Computed values

TaLaBa2O6 (C2/m, #12), Pb incorporated on the Ta sublattice (Pb_Ta), sublattice concentration 1/4; r2SCAN+rVV10; net μ_spin per cell: 1 μ_B; largest single-site spin moment (m_max): 0.158 μ_B
AlGa7P8 (Pm, #6), neutral vacancy on the Ga sublattice (V_Ga) (site 1 of 5), cell size N_atoms = 32; PBEsol+D3(BJ) (remark: doubtful: the moment doesn't fit the electron count, so bands are partly filled on this k-mesh); net μ_spin per cell: 1.492 μ_B; largest single-site spin moment (m_max): 0.398 μ_B
Cr2GaKO8 (C2/m, #12), neutral vacancy on the O sublattice (V_O) (site 1 of 3), cell size N_atoms = 36; DFT (r2SCAN); net μ_spin per cell: 2 μ_B
GaY3S6 (Cmc2_1, #36), Ge incorporated on the Ga sublattice (Ge_Ga), sublattice concentration 1/4; DFT-PBEsol; net μ_spin per cell: 0.998 μ_B; largest single-site spin moment (m_max): 0.161 μ_B
InHgTlCl6 (P312, #149), neutral interstitial H atom (H_i), cell size N_atoms = 27; AM05; net μ_spin per cell: 1 μ_B; largest single-site spin moment (m_max): 0.494 μ_B
Cu2MgSiS4 (Pmn2_1, #31), Mn incorporated on the Cu sublattice (Mn_Cu), sublattice concentration 1/8; r2SCAN+rVV10; net μ_spin per cell: 4 μ_B; largest single-site spin moment (m_max): 3.635 μ_B
LuYLa2O6 (R3, #146), neutral vacancy on the La sublattice (V_La) (site 1 of 2), cell size N_atoms = 30; DFT (r2SCAN); net μ_spin per cell: 3 μ_B; largest single-site spin moment (m_max): 0.473 μ_B
Ni9CeMg2 (R-3m, #166), Co incorporated on the Ni sublattice (Co_Ni) (site 1 of 3), sublattice concentration 1/36; DFT (r2SCAN) (remark: doubtful); net μ_spin per cell: 11.63 μ_B
VMg2O3 (Immm, #71), S incorporated on the O sublattice (S_O) (site 2 of 2), sublattice concentration 1/18; DFT (r2SCAN); net μ_spin per cell: 0.000 μ_B; largest single-site spin moment (m_max): 2.298 μ_B
RuBa2H6 (Fm-3m, #225), neutral vacancy on the Ba sublattice (V_Ba), cell size N_atoms = 36; DFT-PBEsol; net μ_spin per cell: 2.001 μ_B; largest single-site spin moment (m_max): 0.418 μ_B
hexagonal gadolinia (P-3m1, #164), Se incorporated on the O sublattice (Se_O) (4-fold site), sublattice concentration 1/18; PBEsol+U; net μ_spin per cell: 84 μ_B; largest single-site spin moment (m_max): 6.853 μ_B
lithium orthotantalate (I-43m, #217), Mg incorporated on the Li sublattice (Mg_Li), sublattice concentration 1/12; DFT-PBEsol (remark: doubtful: the moment doesn't fit the electron count, so bands are partly filled on this k-mesh); net μ_spin per cell: 0.786 μ_B; largest single-site spin moment (m_max): 0.170 μ_B